DFT results

WC run on HfLa2SrO6 [R3] finished: calculated lowest direct band-gap energy E_dir = 4.345 eV
DSH run on rhombohedral Al4C3, -1.5% axial strain in the [1-100] direction finished: calculated lowest direct band-gap energy E_dir = 3.050 eV
HSE06 run on rock-salt SnTe [Fm-3m], +3% uniaxial deformation along [110], cell otherwise fixed finished: calculated lowest direct band-gap energy E_dir = 0.335 eV, E_strain = 12.15 meV atom⁻¹, tension-positive uniaxial stress = 3.189 GPa [observed: unstrained SnTe (Fm-3m): band gap = 0.18 eV]
HSE06 run on TaLaO4 [Cmc2_1] finished: calculated lowest direct band-gap energy E_dir = 5.028 eV
r2SCAN run on wolframite TaInO4 [P2/c], under biaxial strain of +1% in the (001) plane finished: calculated lowest direct band-gap energy E_dir = 4.398 eV
GW (G0W0 from PBE) run on LiZnP [F-43m] finished: calculated lowest direct band-gap energy E_dir = 2.452 eV
PBEsol run on Be2SSe [P-4m2], +0.8% uniaxial strain along [110] finished: calculated lowest direct band-gap energy E_dir = 2.503 eV
DD-r2SCANH run on K2HfH6 [P-62m] finished: calculated lowest direct band-gap energy E_dir = 6.503 eV
HSE06 run on Cs2HgTe [Fm-3m] finished: calculated lowest direct band-gap energy E_dir = 2.648 eV
HSE06 run on InRbC2O6 [R-3] finished: calculated lowest direct band-gap energy E_dir = 5.854 eV, G_Hill = 22.72 GPa, aggregate Young's modulus Y (VRH) = 59.20 GPa, C11 = 114.6 GPa, C12 = 36.26 GPa, C13 = 33.00 GPa
HSE06 run on AlGa3BSb5 [Imm2] finished: calculated lowest direct band-gap energy E_dir = 0.532 eV
r2SCAN-L run on MgCdS2 [Pmn2_1], +1.2% axial strain in the [001] direction finished: calculated lowest direct band-gap energy E_dir = 2.249 eV
DD-RSH-CAM run on Bi4S3OCl4 [P3m1] finished: calculated lowest direct band-gap energy E_dir = 2.815 eV
PBEsol run on In3Sc2LaN6 [P3m1] finished: calculated lowest direct band-gap energy E_dir = 1.056 eV
PBEsol run on CdPb2S2Se [P-3m1], at 1 GPa finished: calculated lowest direct band-gap energy E_dir = 0.640 eV
HISS run on PtSBr2 [P2_1/m], under biaxial strain of +1% in the (100) plane finished: calculated lowest direct band-gap energy E_dir = 2.577 eV
CAM-B3LYP run on GaAl4N5 [R-3m] finished: calculated lowest direct band-gap energy E_dir = 8.858 eV
SCAN+rVV10 run on Pb4MgSe5 [R3m] finished: calculated lowest direct band-gap energy E_dir = 1.170 eV
DD-RSH-CAM run on IBr3 [P-1], at 1 GPa finished: calculated lowest direct band-gap energy E_dir = 2.481 eV
HSE06+D3(BJ) run on Hf3S2SeTe3 [R3] (remark: doubtful: the gap is so narrow that the bands may be crossed or inverted) finished: calculated lowest direct band-gap energy E_dir = 1.156 eV
r2SCAN0 run on AlSiTe3 [C2/m], +1.5% (001) biaxial strain, out-of-plane dimension fixed finished: calculated lowest direct band-gap energy E_dir = 2.643 eV
MGGAC run on SnCa2O4 [Pbam] finished: calculated lowest direct band-gap energy E_dir = 3.856 eV [observed: band gap = 5.05 eV]
RS-DDH run on TiCs2Se3 [Cmcm] finished: calculated lowest direct band-gap energy E_dir = 2.291 eV
PBEsol run on Cd2MgS3 [P3m1], +3.6% (0001) biaxial strain, out-of-plane dimension fixed finished: calculated lowest direct band-gap energy E_dir = 1.332 eV